LaScGe3 (P63/mmc) was studied in PBEsol, where its bulk modulus equals 82 GPa.

Within the study of doping limits (r2SCAN+rVV10, against HSE06's band edges), Na6Mg3Si4Se12 (#3) is found to have a p-type doping limit above the valence-band top of 1.28 eV, a n-type doping limit below the conduction-band bottom of 1.53 eV and a lower doping limit of 1.28 eV.

Within r2SCAN, TiWFe4Al2 (#123) is found to have a bulk modulus of 237 GPa.

Within r2SCAN, strontium lanthanum gallate (#63) is found to have a shear modulus of 79 GPa and a Young's modulus of 202 GPa.

Within HSE06, as a correction to r2SCAN+rVV10, a Cu2InBS4(101) slab (#82) is found to have an ionisation energy by HSE06 of 6.07 eV and an electron affinity by HSE06 at the most stable face of 3.58 eV.

Within r2SCAN, BeSn2Si2O7 (#113) is found to have a density of 4.55 g/cm³, an energy above competing phases of 131 meV/atom and a cohesive energy of 5.64 eV/atom.

Within HSE06, a neutral oxygen vacancy defect in TaO(AsO4) (#85) (at the O-rich extreme) is found to have a defect formation energy of 2.49 eV.

Within HSEsol, Tl2ThBr6 (C2/c) is found to have a volume of 31.6 Å³ per atom.

MgFeIr2 (Fm-3m) was studied in r2SCAN, where its density equals 13.86 g/cm³, its energy above competing phases equals 11 meV/atom, its cohesive energy equals 5.44 eV/atom and its states at Fermi level equals 0.32 per eV per atom.

a hafnium ditelluride(100) slab (#227) was studied in r2SCAN+rVV10, where its ionization potential equals 5.26 eV.

Within HSE06, Cr2TeO6 (#136) (element: H) is found to have a mean binding energy of H in the voids of 0.43 eV, a swelling on filling with H of 14.0 % and a theoretical band gap once filled with H of 3.61 eV.

Within r2SCAN, Li5CoN3 (C2/m) is found to have an energy of formation of -0.42 eV per atom.

a ScNb3C4(201) slab (#65) was studied in r2SCAN, where its surface energy equals 1.53 J/m².

La3BiS3 (#198) was studied in r2SCAN+rVV10, where its energy of formation equals -2.10 eV per atom.

lithium aluminum telluride (#115) was studied in r2SCAN+rVV10, where its net moment equals 0.00 μB per atom.

Within PBEsol, a Ba6AgS5(01-12) slab (#164) is found to have a work function of 2.28 eV.

GaAl2N3 (#156) was studied in a fit to the RPA's screening (on r2SCAN's bands), where its inverse range of the screening equals 1.40 Å⁻¹.

Within r2SCAN, Lu2OCl4 (#86) is found to have a shear modulus of 17 GPa and a Young's modulus of 45 GPa.

NbPd2Pt (#139) was studied in r2SCAN, where its energy of formation equals -0.54 eV per atom.

Within r2SCAN, NiIn3 (P-3m1) is found to have an energy of formation of -0.14 eV per atom.

Within r2SCAN+rVV10, CsTi9In2Bi5 (#38) is found to have a density of 7.26 g/cm³, an energy above competing phases of 88 meV/atom, a cohesive energy of 3.93 eV/atom and a states at Fermi level of 0.67 per eV per atom.

Within r2SCAN+U, CrMoO4 (#14) is found to have a largest atomic moment of 2.41 μB, a magnetisation of 0.73 T, a size of the spin polarisation at Fermi level of 100 % and a lead of parallel spins over the best other order of 37 meV per magnetic atom.

Within r2SCAN+rVV10, Cs11InNb4Te4S12 (#1) is found to have a theoretical band gap of 1.89 eV.

Within r2SCAN, MoGaAl (#141) is found to have a net moment of 0.00 μB per atom.

Within r2SCAN+rVV10, a ScClF2(001) slab (#59) is found to have a semilocal ionisation energy of 8.74 eV and a semilocal electron affinity of 4.06 eV.

Mg4Sn11Te16 (#123) was studied in r2SCAN+rVV10, where its volume equals 30.6 Å³ per atom.

Within G0W0 from r2SCAN, NiTeO3 (P63) (start: r²SCAN) is found to have a band gap by G0W0 from r2SCAN of 4.17 eV, a least direct gap within one spin by G0W0 from r2SCAN of 4.26 eV, a splitting of the conduction edge between the spins by G0W0 from r2SCAN of 0.00 eV and a splitting of the valence edge between the spins by G0W0 from r2SCAN of 0.00 eV.

Ti3GaAlC2 (R3m) was studied in r2SCAN, where its density equals 4.81 g/cm³, its cohesive energy equals 5.86 eV/atom and its states at Fermi level equals 0.204 per eV per atom.

Within r2SCAN+U+rVV10, GaV3O8 (#8) is found to have a volume of 11.3 Å³ per atom.

In2AsP (#122) was studied in HSE06, where its theoretical least direct gap equals 0.91 eV and its theoretical band gap with spin-orbit coupling equals 0.83 eV.

Within r2SCAN+U, TiWO4 (#10) is found to have a density of 7.41 g/cm³ and an energy above competing phases of 13 meV/atom.

A neutral Ti vacancy in Na2Ti3Cl8 (R-3m) was studied in r2SCAN+U, where its change of the net moment by a vacancy equals 0.00 μB.